Simulation summary

According to r2SCAN, MnCoSi2 [P4/mmm] has a mean spins by Hirshfeld partitioning (Co) of 0.30 μB.

According to r2SCAN, monoclinic FeMoO4F [C2/c] has a slowest spin-wave velocity vsw of 2.3 km s⁻¹.

According to r²SCAN + spin-orbit coupling, tetragonal Fe2NiGa [P4/mmm] has a Fe orbital magnetic moment (spin quantization axis along c) of 0.049 Bohr magnetons and an orbital moment of Fe for a-axis magnetisation of 0.048 Bohr magnetons.

At the HSE06 + spin-orbit coupling level, conduction electrons in 14H-SiC shows a peak relaxation-time-normalized power factor at 300 K of 6.7 ×10¹⁰ W/(m K² s), a peak relaxation-time-normalized power factor at 600 K of 21 ×10¹⁰ W/(m K² s) and a peak relaxation-time-normalized power factor at 900 K of 40 ×10¹⁰ W/(m K² s).

According to r²SCAN with HSE06 band edges, a F interstitial (F_i) in rhombohedral LaOF (in the growth that favours it most) has an E_form at the VBM (q = +1) of 0.04 eV.

At the r²SCAN+U level, cubic Cu6CrO8 [Pm-3] (at 300 K) shows a median MFP of heat-carrying phonons of 72 nm, a median speed of heat-carrying phonons of 4.3 km s⁻¹ and a median relaxation time of heat-carrying phonons of 15 ps.

According to HSE06, monoclinic K3NaV2Cl9 [C2/m] has a theoretical minimum vertical gap between the valence and conduction bands of 0.54 eV.

According to HSE06, a B interstitial (B_i) in orthorhombic CaB4S7 [Pmn21] (remark: further charges may be stable) has a (2+/3+) thermodynamic transition level above the valence band edge of 0.71 eV, a (2+/3+) thermodynamic transition level below the conduction band edge of 3.07 eV, a (+/2+) thermodynamic transition level above the valence band edge of 1.79 eV, a (+/2+) thermodynamic transition level below the conduction band edge of 1.98 eV, a (−/+) thermodynamic transition level above the valence band edge of 2.12 eV and a (−/+) thermodynamic transition level below the conduction band edge of 1.66 eV.

According to GW (G₀W₀@r²SCAN), BaSmCuS3 [Cmcm] (remark: 4f levels left out) has a theoretical band gap Eg of 2.38 eV.

At the r²SCAN with HSE06 band edges level, Mn substituting for Zn (Mn_Zn) in α-Zn2V2O7 (in the growth that favours it most) shows a midgap formation energy of -0.31 eV.

According to r²SCAN with HSE06 band edges, a vacant As site (Va_As) in orthorhombic FeAs4 [C2221] (site 8c at 0.22 0.48 0.7) has a number of unpaired electrons (q = +1) of 2 and a number of unpaired electrons (q = -3) of 2.

At the r2SCAN level, hexagonal Nb4AuC3 [P63/mmc] shows a stiffness matrix element C44 of 73.9 GPa.

According to r2SCAN, the 189Os Mössbauer spectrum of orthorhombic Yb2OsB6 [Pbam] has an Os isomer shift relative to a ¹⁸⁹Ir source of -0.13 mm/s, a quadrupole coupling eQV_zz at the Os site of 4.85 mm/s, an osmium electric field gradient (Vzz) of 6.80 ×10²¹ V/m² and an osmium electric field gradient (EFG) asymmetry parameter of 0.87.

According to r²SCAN+rVV10, rhombohedral Li4AuI5 [R3m] has a gold electric field gradient (Vzz) of 0.67 ×10²¹ V/m², a gold electric field gradient (EFG) asymmetry parameter of 0.00, a magnitude of CQ(Au) of 8.89 MHz and a highest-frequency Au NQR line of 4.45 MHz.

At the r2SCAN level, Lu3Ga5O12 garnet (at 300 K) shows a frequency below which phonons contribute 50% of κL in 100 nm grains of 53 1/cm and a frequency below which phonons contribute 90% of κL in 100 nm grains of 194 1/cm.

According to r²SCAN + spin-orbit coupling, conduction electrons in orthorhombic BaY2O4 [Pnma] has a thermoelectric power (TEP) at 300 K with doping of 1e+21 per cubic centimetre of -20 μV/K.

According to r²SCAN with HSE06 band edges, the Cr interstitial (Cr_i) in B-Ta2O5 [C2/c] has a (3+/4+) thermodynamic transition level above the valence band edge of 1.38 eV, a (3+/4+) thermodynamic transition level below the conduction band edge of 3.32 eV, a (2+/3+) thermodynamic transition level above the valence band edge of 3.91 eV, a (2+/3+) thermodynamic transition level below the conduction band edge of 0.78 eV, a (+/2+) thermodynamic transition level above the valence band edge of 4.04 eV and a (+/2+) thermodynamic transition level below the conduction band edge of 0.66 eV.

According to r²SCAN + spin-orbit coupling, tetragonal Sr3Cu2Fe2O5S2 [I4/mmm] has a magnetic anisotropy energy density of -0.29 MJ/m³ and a MAE of -0.18 meV per magnetic atom.

According to HSE06, a random substitutional alloy of (BixAs1−x)2Te3 (x = 0.6335) [R-3m] has a theoretical Eg bowing factor of 0.18 eV.

According to r2SCAN, tetragonal LiHgPS4 [I-4] has an rms displacement of Li along c at 298 K of 0.184 angstrom, an rms displacement of Li perpendicular to c at 298 K of 0.156 angstrom, an rms displacement of Hg along c at 298 K of 0.184 angstrom, an rms displacement of Hg perpendicular to c at 298 K of 0.168 angstrom, an rms displacement of P along c at 298 K of 0.112 angstrom and an rms displacement of P perpendicular to c at 298 K of 0.114 angstrom.

At the r2SCAN level, the 193Ir Mössbauer spectrum of rhombohedral Na3TiIr3S8 [R-3m] shows an Ir quadrupole splitting of -1.81 mm/s, an iridium electric field gradient (Vzz) of -11.7 ×10²¹ V/m² and an iridium electric field gradient (EFG) asymmetry parameter of 0.13.

According to r2SCAN, orthorhombic Sc6Rh5Ir [Cmmm] has an iridium electric field gradient (Vzz) of -0.39 ×10²¹ V/m², an iridium electric field gradient (EFG) asymmetry parameter of 0.04, a magnitude of CQ(Ir) of 7.74 MHz and a highest-frequency Ir NQR line of 3.87 MHz.

At the r²SCAN+rVV10 level, the IrGe4 (0001)/HgCdO2 (100) interface shows a potential step due to the interface dipole of -0.39 eV.

According to r²SCAN+rVV10, monoclinic Pd2PtTe6 [C2/m] has a platinum electric field gradient (Vzz) of 7.18 ×10²¹ V/m² and a platinum electric field gradient (EFG) asymmetry parameter of 0.10.

At the r2SCAN level, monoclinic Cu2SnS2 [Pm] shows a square root of the a-axis mean-square displacement of Cu at 298 K of 0.203 angstrom, an rms displacement of Cu along the b axis at 298 K of 0.153 angstrom, an rms displacement of Cu along c at 298 K of 0.218 angstrom, a square root of the a-axis mean-square displacement of Sn at 298 K of 0.120 angstrom, an rms displacement of Sn along the b axis at 298 K of 0.138 angstrom and an rms displacement of Sn along c at 298 K of 0.138 angstrom.

According to r2SCAN, the 197Au Mössbauer spectrum of tetragonal Mg2Ni2AuZn5 [P4/mbm] has an Au quadrupole splitting of -0.36 mm/s, a gold electric field gradient (Vzz) of -3.40 ×10²¹ V/m² and a gold electric field gradient (EFG) asymmetry parameter of 0.00.

At the r²SCAN + spin-orbit coupling level, orthorhombic Sc6Fe2In [Immm] shows a magnetic anisotropy energy density of 0.022 MJ/m³ and a MAE of 0.013 meV per magnetic atom.

According to r2SCAN, the 197Au Mössbauer spectrum of LaPt3Au2 [P6/mmm] has an Au quadrupole splitting of -3.40 mm/s, a gold electric field gradient (Vzz) of -32.0 ×10²¹ V/m² and a gold electric field gradient (EFG) asymmetry parameter of 0.00.

In experiments on MgCu2 (Fd-3m), the Debye temperature is 332 K (C15). According to BLYP, C15 MgCu2 has a longitudinal acoustic velocity (vL) of 4.69 km s⁻¹, a transverse sound speed cT of 2.31 km s⁻¹ and a Debye characteristic temperature of 311 K.

According to r²SCAN+rVV10 shifted to the HSE06 gap, C24H16Cd2N18 [P-1] has a direct-transition absorption onset at α = 10 × 10⁴ cm⁻¹ of 3.09 eV.

At the r²SCAN + spin-orbit coupling level, BaYCuSeS2 [Cmcm] shows a S (undoped, τ ∝ 1/DOS, 600 K) of -793 μV/K.

At the r²SCAN+rVV10 with HSE06 band edges level, the BiBrTe/GaSe vdW heterojunction (remark: this method failed a lab check: barrier for holes) shows a VBO (GaSe relative to BiBrTe) of -0.507 eV.